DFT results

DFT (PBEsol) gives Cl diffusion along the coincidence interface of Rh(111) with Si-terminated 3C-SiC(111) (matched at 4:3 surface cells, rotated by 30°, SiC strained by 0.7% and 0.7%) (remark: the same calculation in r2SCAN missed its lab check; an idealized interface; may depend on the cell's width) a diffusion barrier of the Cl interstitial or interstitialcy along [-101] of 1.28 eV and a diffusion barrier of the Cl interstitial or interstitialcy along [1-21] of 1.28 eV.
RPBE gives Cl diffusion along the Σ9 (114)[1-10] symmetric tilt grain boundary in fcc Cu (remark: the same calculation in r2SCAN missed its lab check; may depend on the cell's width) a diffusion barrier of the Cl interstitial or interstitialcy along [22-1] of 1.49 eV.